Relaxed structures from a DFT study of Mg on Si's site at the C core of the 90° Shockley partial in SiC (F-43m)

They can include metastable forms and reference structures, such as a clean host or a free molecule. Learned potentials proposed many of the starting structures, and made any amorphous part.

The defect in the dipole's cell (C288MgSi287, net moment 2 μB), relaxed in r2SCAN:
576
Lattice="15.0888 -15.1411 0.0158 16.9147 15.1411 -0.0209 0 0 12.3218" pbc="T T T"
Si 17.46 -12.302 0.016
C 17.405 -10.421 0.023
C 8.43 -7.882 0.021
C 13.818 -7.884 0.006
C 19.163 -7.871 0.018
Si 20.924 -7.25 0.005
Si 10.227 -7.242 0.007
Si 15.599 -7.248 0.025
C 15.646 -5.357 0.005
C 20.934 -5.379 0.007
Si 22.705 -4.784 0.023
Si 6.601 -4.697 0.011
C 22.757 -2.899 0.024
C 27.847 -2.918 0.008
C 6.525 -2.805 0.005
C 12.193 -2.822 0.001
C 17.54 -2.841 0
Si 2.875 -2.199 0.011
Si 14.03 -2.184 0.007
C 2.617 -0.312 0.031
C 14.29 -0.301 0.008
Si 0.809 0.317 0.003
Si 6.05 0.361 0.017
C 16.276 2.217 -0.001
C 27.266 2.156 0.005
Si 18.078 2.846 -0.005
Si 29.042 2.829 -0.008
Si 12.824 2.902 0
C 18.151 4.736 0.001
C 23.544 4.682 0.029
C 12.866 4.767 0.005
Si 25.346 5.33 0.005
Si 14.629 5.38 0.002
Si 19.948 5.356 0.005
C 9.343 7.242 -0.003
C 14.636 7.256 0.006
C 19.964 7.254 0.002
Si 11.107 7.853 0.019
Si 16.4 7.888 0
Si 21.753 7.887 0.007
C 11.084 9.715 0.047
C 16.363 9.775 -0.004
C 21.73 9.789 -0.004
Si 12.829 10.355 0.006
Si 18.128 10.408 -0.007
C 18.031 12.296 -0.015
Si 14.471 12.906 -0.017
Si 10.917 0.501 0.134
Si 23.541 2.756 0.066
Si 24.526 -2.323 0.171
C 25.058 -0.5 0.607
Si 8.811 0.506 1.168
C 26.592 -0.494 1.317
C 9.408 -2.732 1.45
C 13.052 -12.936 1.546
Si 14.814 -12.297 1.55
C 14.738 -10.408 1.549
C 20.036 -10.371 1.533
Si 16.506 -9.776 1.55
C 11.125 -7.886 1.548
C 21.786 -7.883 1.542
Si 12.925 -7.253 1.545
Si 18.266 -7.248 1.546
C 12.965 -5.351 1.547
C 18.295 -5.368 1.543
C 7.548 -5.298 1.548
Si 20.07 -4.752 1.545
Si 9.367 -4.662 1.508
Si 14.77 -4.724 1.544
C 20.151 -2.868 1.54
C 14.878 -2.83 1.548
Si 11.336 -2.153 1.526
Si 16.696 -2.201 1.538
C 22.172 -0.381 1.489
C 16.935 -0.315 1.526
Si 18.761 0.313 1.498
Si 30.174 0.311 1.511
C 3.265 2.22 1.537
C 13.645 2.226 1.542
C 18.959 2.201 1.528
C 8.449 2.318 1.466
Si 20.793 2.805 1.533
Si 4.984 2.9 1.516
Si 10.201 2.948 1.525
Si 15.424 2.854 1.541
C 15.494 4.74 1.542
C 20.843 4.71 1.543
C 26.241 4.666 1.539
C 10.22 4.796 1.538
Si 6.701 5.402 1.509
Si 11.99 5.383 1.544
Si 17.273 5.37 1.541
C 17.289 7.26 1.541
Si 13.749 7.874 1.547
Si 19.069 7.891 1.54
C 13.715 9.75 1.549
C 19.04 9.786 1.536
Si 15.464 10.395 1.536
Si 20.821 10.429 1.535
C 15.372 12.279 1.524
Si 17.11 12.928 1.523
C 16.888 14.818 1.519
Si 11.129 -9.803 1.551
C 16.496 -7.887 1.565
Si 23.554 -7.292 1.551
Si 7.538 -7.232 1.56
C 23.547 -5.445 1.559
Si 25.295 -4.837 1.625
C 3.825 -2.815 1.555
Si 21.926 -2.271 1.553
Si 26.967 -2.329 1.555
Si 5.611 -2.149 1.568
C 5.338 -0.261 1.613
C 11.751 -0.297 1.589
Si 3.481 0.337 1.564
Si 13.497 0.337 1.56
Si 26.268 2.728 1.552
Si 22.651 5.329 1.568
C 11.99 7.245 1.556
C 22.661 7.252 1.55
C 25.266 -2.995 1.716
C 24.382 2.107 1.657
Si 23.92 0.233 1.869
C 9.09 -0.276 2.897
Si 8.599 -2.106 3.022
C 29.279 -0.337 3.011
Si 21.34 0.269 3.018
Si 27.402 0.265 2.963
Si 7.581 2.947 3.015
C 7.583 4.8 3.043
C 15.716 -12.929 3.089
Si 17.466 -12.291 3.092
C 12.049 -10.422 3.088
C 17.399 -10.407 3.087
Si 13.833 -9.782 3.087
Si 19.152 -9.762 3.081
C 8.438 -7.884 3.096
C 13.819 -7.886 3.086
C 19.139 -7.89 3.083
Si 20.902 -7.273 3.08
Si 10.233 -7.231 3.084
Si 15.599 -7.249 3.084
C 15.644 -5.361 3.084
C 20.907 -5.416 3.085
C 10.255 -5.302 3.071
Si 22.673 -4.845 3.092
Si 12.08 -4.704 3.086
Si 17.432 -4.733 3.083
Si 6.652 -4.64 3.093
C 22.678 -3.019 3.089
C 27.85 -2.903 3.102
C 12.163 -2.804 3.096
C 17.535 -2.845 3.08
C 6.646 -2.671 3.091
Si 2.867 -2.203 3.088
Si 14.023 -2.187 3.09
Si 19.326 -2.222 3.077
C 2.625 -0.312 3.087
C 14.293 -0.303 3.111
C 19.546 -0.334 3.056
Si 0.822 0.32 3.07
Si 10.864 0.349 3.092
Si 16.103 0.327 3.085
C 11.014 2.239 3.06
C 16.283 2.215 3.078
C 21.656 2.157 3.096
C 27.243 2.163 3.064
C 5.826 2.347 3.068
Si 18.085 2.842 3.073
Si 29.032 2.82 3.06
Si 12.788 2.86 3.076
C 12.845 4.739 3.083
C 18.156 4.736 3.078
C 23.543 4.681 3.128
Si 25.35 5.328 3.086
Si 9.346 5.4 3.074
Si 14.618 5.366 3.082
Si 19.954 5.358 3.082
C 14.629 7.246 3.085
C 9.345 7.252 3.082
C 19.973 7.264 3.08
Si 11.112 7.848 3.102
Si 16.396 7.883 3.081
Si 21.767 7.904 3.085
C 11.094 9.7 3.129
C 16.36 9.77 3.077
C 21.761 9.828 3.075
Si 12.829 10.359 3.094
Si 18.124 10.405 3.073
C 18.026 12.293 3.064
Si 14.466 12.916 3.056
Si 6.012 0.498 3.212
Si 23.531 2.757 3.185
Si 24.359 -2.347 3.267
C 23.845 -0.514 3.732
Si 8.11 0.511 4.256
C 22.305 -0.501 4.404
C 26.735 -0.381 4.547
C 13.038 -12.94 4.622
Si 14.808 -12.302 4.628
C 14.734 -10.411 4.628
C 20.034 -10.367 4.628
Si 11.147 -9.781 4.63
Si 16.503 -9.779 4.624
C 11.134 -7.873 4.622
C 16.494 -7.89 4.607
C 21.788 -7.881 4.618
Si 18.263 -7.252 4.62
Si 23.555 -7.282 4.636
Si 7.537 -7.233 4.635
Si 12.93 -7.248 4.626
C 12.971 -5.351 4.622
C 18.289 -5.374 4.623
C 23.549 -5.428 4.644
C 7.548 -5.302 4.632
Si 20.063 -4.765 4.623
Si 9.364 -4.665 4.624
Si 14.773 -4.724 4.625
C 20.137 -2.891 4.621
C 3.808 -2.833 4.623
C 14.884 -2.834 4.623
C 9.401 -2.734 4.62
Si 21.908 -2.328 4.611
Si 26.962 -2.272 4.632
Si 5.577 -2.15 4.628
Si 16.698 -2.202 4.622
C 16.938 -0.315 4.62
Si 3.42 0.329 4.644
Si 13.435 0.348 4.644
Si 18.741 0.317 4.602
Si 30.153 0.308 4.57
C 3.258 2.22 4.618
C 13.633 2.228 4.619
C 18.947 2.207 4.616
C 8.439 2.32 4.551
Si 20.773 2.82 4.621
Si 26.338 2.807 4.637
Si 4.981 2.906 4.62
Si 10.195 2.903 4.598
Si 15.421 2.851 4.616
C 15.491 4.738 4.621
C 20.836 4.72 4.627
C 26.277 4.711 4.621
C 10.216 4.768 4.609
Si 22.644 5.34 4.648
Si 6.703 5.4 4.593
Si 11.984 5.373 4.626
Si 17.273 5.367 4.619
C 11.989 7.237 4.639
C 17.288 7.256 4.62
C 22.658 7.259 4.628
Si 13.749 7.868 4.627
Si 19.068 7.886 4.62
C 13.718 9.742 4.627
C 19.036 9.779 4.613
Si 15.463 10.396 4.615
Si 20.815 10.419 4.614
C 15.371 12.285 4.602
Si 17.111 12.929 4.601
C 16.889 14.821 4.583
Si 25.304 -4.825 4.683
C 25.281 -2.974 4.739
Si 11.295 -2.155 4.651
C 5.17 -0.286 4.681
C 11.574 -0.268 4.694
C 24.556 2.141 4.741
Si 24.989 0.259 4.954
C 7.825 -0.285 5.966
Si 21.513 0.261 6.048
C 19.162 -7.871 6.148
Si 15.596 -7.245 6.144
Si 8.321 -2.141 6.096
C 19.634 -0.335 6.102
C 29.361 -0.342 6.125
Si 27.567 0.263 6.081
C 21.688 2.159 6.137
C 5.875 2.255 6.145
Si 7.588 2.934 6.103
C 7.58 4.79 6.129
Si 9.345 5.388 6.148
C 18.031 12.297 6.146
Si 14.472 12.906 6.143
C 15.708 -12.933 6.17
Si 17.46 -12.302 6.168
C 12.051 -10.416 6.171
C 17.405 -10.42 6.153
Si 13.835 -9.779 6.172
Si 19.151 -9.746 6.161
C 8.43 -7.882 6.173
C 13.818 -7.884 6.167
Si 20.924 -7.25 6.158
Si 10.227 -7.242 6.16
C 15.645 -5.356 6.165
C 20.934 -5.378 6.166
C 10.27 -5.328 6.15
Si 22.705 -4.784 6.182
Si 6.601 -4.697 6.172
Si 12.093 -4.719 6.167
Si 17.434 -4.731 6.165
C 22.757 -2.899 6.184
C 27.847 -2.918 6.167
C 6.525 -2.805 6.167
C 12.193 -2.822 6.16
C 17.54 -2.841 6.162
Si 2.875 -2.199 6.172
Si 14.03 -2.184 6.158
Si 19.339 -2.219 6.154
C 2.618 -0.312 6.192
C 14.29 -0.301 6.16
Si 0.809 0.317 6.164
Si 16.092 0.33 6.151
Si 6.05 0.361 6.18
C 16.276 2.217 6.157
C 27.266 2.156 6.166
C 11.07 2.347 6.154
Si 18.078 2.846 6.155
Si 23.541 2.756 6.225
Si 29.042 2.829 6.155
Si 12.824 2.902 6.16
C 18.151 4.736 6.161
C 23.544 4.682 6.188
C 12.866 4.767 6.166
Si 25.346 5.33 6.164
Si 14.629 5.38 6.163
Si 19.948 5.356 6.165
C 9.343 7.242 6.158
C 14.636 7.257 6.167
C 19.964 7.254 6.163
Si 11.107 7.853 6.18
Si 16.4 7.888 6.161
Si 21.753 7.887 6.167
C 11.084 9.715 6.208
C 16.363 9.774 6.157
C 21.73 9.789 6.157
Si 12.829 10.355 6.166
Si 18.128 10.408 6.154
Si 24.526 -2.323 6.331
Si 10.917 0.502 6.296
C 25.058 -0.501 6.767
Si 8.811 0.506 7.33
C 16.607 -7.964 7.517
C 26.591 -0.497 7.476
C 9.409 -2.733 7.61
C 22.174 -0.379 7.649
C 8.449 2.319 7.628
C 13.048 -12.943 7.707
Si 14.809 -12.301 7.712
C 14.731 -10.415 7.71
C 20.031 -10.367 7.692
Si 11.121 -9.809 7.714
Si 16.505 -9.803 7.701
C 11.098 -7.891 7.694
C 21.782 -7.881 7.699
Si 12.909 -7.27 7.72
Si 23.551 -7.292 7.711
Si 7.54 -7.233 7.719
Si 18.292 -7.238 7.698
C 12.971 -5.356 7.71
C 18.301 -5.359 7.704
C 23.546 -5.445 7.719
C 7.548 -5.299 7.708
Si 9.368 -4.664 7.67
Si 14.78 -4.708 7.714
Si 20.073 -4.747 7.706
C 20.156 -2.863 7.7
C 3.825 -2.815 7.716
C 14.873 -2.806 7.695
Si 21.929 -2.27 7.714
Si 26.967 -2.331 7.715
Si 11.339 -2.154 7.688
Si 16.699 -2.193 7.702
Si 5.611 -2.148 7.729
C 11.753 -0.298 7.749
C 16.937 -0.307 7.685
Si 3.48 0.339 7.725
Si 13.5 0.334 7.718
Si 18.762 0.317 7.659
Si 30.172 0.308 7.671
C 3.262 2.223 7.694
C 13.646 2.225 7.701
C 18.959 2.204 7.688
Si 26.264 2.724 7.713
Si 20.794 2.807 7.694
Si 4.982 2.903 7.677
Si 10.201 2.948 7.686
Si 15.424 2.854 7.701
C 15.494 4.74 7.703
C 20.844 4.711 7.703
C 26.234 4.661 7.698
C 10.22 4.796 7.699
Si 22.651 5.329 7.728
Si 6.698 5.403 7.669
Si 11.989 5.382 7.706
Si 17.274 5.37 7.701
C 11.99 7.244 7.717
C 17.289 7.26 7.702
C 22.662 7.252 7.71
Si 13.749 7.874 7.708
Si 19.07 7.891 7.701
C 13.715 9.749 7.709
C 19.04 9.787 7.697
Si 15.463 10.394 7.697
Si 20.821 10.429 7.696
C 15.371 12.279 7.684
Si 17.11 12.927 7.684
C 16.888 14.817 7.679
Si 25.295 -4.838 7.786
C 5.337 -0.26 7.774
C 24.38 2.106 7.816
C 25.266 -2.996 7.875
Si 23.921 0.233 8.029
C 9.092 -0.277 9.058
Si 27.397 0.257 9.124
C 15.714 -12.932 9.25
C 12.022 -10.461 9.25
C 17.396 -10.41 9.248
Si 13.797 -9.792 9.249
Si 19.148 -9.759 9.242
C 13.644 -7.973 9.246
C 19.14 -7.886 9.244
Si 20.903 -7.27 9.242
Si 10.228 -7.236 9.245
Mg 15.578 -7.241 9.248
C 20.909 -5.414 9.246
C 10.256 -5.304 9.232
C 15.676 -5.171 9.243
Si 12.087 -4.709 9.247
Si 17.436 -4.698 9.244
C 17.561 -2.811 9.241
Si 2.867 -2.202 9.249
Si 19.337 -2.206 9.238
Si 8.601 -2.107 9.183
C 2.624 -0.311 9.248
C 19.554 -0.322 9.217
C 29.277 -0.34 9.171
Si 0.821 0.319 9.231
Si 16.104 0.33 9.246
Si 21.345 0.274 9.179
C 27.23 2.148 9.225
C 11.015 2.238 9.221
C 16.284 2.218 9.239
C 5.823 2.35 9.229
Si 18.086 2.844 9.234
Si 29.017 2.802 9.221
Si 7.578 2.948 9.176
Si 12.79 2.858 9.237
C 12.846 4.738 9.244
C 18.157 4.738 9.239
C 7.58 4.802 9.204
Si 25.347 5.326 9.247
Si 9.344 5.4 9.235
Si 14.618 5.365 9.243
Si 19.955 5.359 9.243
C 14.629 7.246 9.246
C 9.342 7.253 9.243
C 19.975 7.265 9.241
Si 16.396 7.883 9.242
Si 21.769 7.904 9.246
C 16.36 9.77 9.237
C 21.762 9.828 9.236
Si 18.124 10.405 9.234
C 18.026 12.293 9.225
Si 14.466 12.915 9.217
Si 17.464 -12.294 9.253
C 8.432 -7.886 9.257
Si 22.674 -4.844 9.253
Si 6.652 -4.64 9.254
C 22.68 -3.018 9.25
C 27.849 -2.905 9.263
C 12.165 -2.805 9.257
C 6.646 -2.671 9.253
Si 14.026 -2.184 9.251
C 14.294 -0.298 9.272
Si 10.866 0.348 9.253
C 21.658 2.16 9.257
Si 23.53 2.758 9.346
C 23.541 4.681 9.289
Si 11.11 7.848 9.263
C 11.093 9.699 9.29
Si 12.828 10.358 9.255
Si 24.36 -2.347 9.428
Si 6.012 0.5 9.374
C 23.848 -0.514 9.891
Si 8.109 0.511 10.414
C 22.308 -0.5 10.565
C 26.734 -0.385 10.711
Si 30.151 0.305 10.732
C 8.438 2.32 10.711
C 16.889 14.82 10.745
C 13.034 -12.946 10.783
Si 14.803 -12.306 10.788
C 14.728 -10.418 10.789
C 20.03 -10.364 10.791
Si 11.139 -9.786 10.788
Si 16.503 -9.803 10.798
C 11.109 -7.877 10.798
C 21.784 -7.879 10.782
Si 12.915 -7.265 10.774
Si 23.552 -7.282 10.798
Si 7.539 -7.234 10.798
Si 18.285 -7.244 10.792
C 12.976 -5.356 10.78
C 18.296 -5.367 10.785
C 23.548 -5.428 10.806
C 7.548 -5.302 10.794
Si 20.066 -4.761 10.784
Si 25.304 -4.826 10.845
Si 9.366 -4.667 10.783
Si 14.784 -4.71 10.776
C 20.142 -2.887 10.782
C 3.808 -2.833 10.784
C 14.88 -2.81 10.797
C 9.402 -2.735 10.781
Si 21.912 -2.326 10.773
Si 26.961 -2.274 10.794
Si 11.298 -2.156 10.811
Si 16.7 -2.194 10.78
Si 5.577 -2.149 10.789
C 5.167 -0.286 10.842
C 16.939 -0.308 10.783
Si 3.42 0.331 10.806
Si 13.438 0.346 10.809
Si 18.743 0.321 10.764
C 3.255 2.223 10.783
C 13.635 2.227 10.782
C 18.947 2.209 10.778
Si 20.774 2.821 10.782
Si 26.334 2.803 10.798
Si 4.978 2.908 10.781
Si 10.195 2.903 10.759
Si 15.422 2.851 10.778
C 15.492 4.738 10.782
C 20.837 4.721 10.788
C 26.269 4.706 10.784
C 10.216 4.768 10.77
Si 22.644 5.34 10.81
Si 6.7 5.401 10.755
Si 11.984 5.372 10.787
Si 17.274 5.367 10.78
C 11.988 7.237 10.799
C 17.288 7.257 10.781
C 22.659 7.258 10.791
Si 13.748 7.868 10.788
Si 19.069 7.886 10.781
C 13.717 9.741 10.789
C 19.037 9.779 10.774
Si 15.463 10.396 10.777
Si 20.815 10.42 10.775
C 15.37 12.284 10.763
Si 17.11 12.929 10.763
C 25.28 -2.975 10.901
C 11.575 -0.268 10.855
C 24.553 2.139 10.903
C 16.601 -7.967 10.97
Si 24.988 0.258 11.115
C 7.826 -0.285 12.125
Si 21.513 0.261 12.209
Si 27.567 0.262 12.242
C 15.708 -12.933 12.331
C 12.051 -10.416 12.331
Si 13.835 -9.779 12.329
Si 19.151 -9.745 12.326
C 10.27 -5.328 12.313
Si 12.094 -4.719 12.318
Si 17.434 -4.732 12.323
Si 19.339 -2.219 12.313
Si 8.321 -2.141 12.255
C 19.634 -0.335 12.263
C 29.361 -0.342 12.288
Si 16.092 0.33 12.314
C 21.688 2.159 12.299
C 5.875 2.255 12.305
C 11.07 2.346 12.314
Si 7.588 2.935 12.263
C 7.58 4.79 12.289
Si 9.345 5.388 12.308
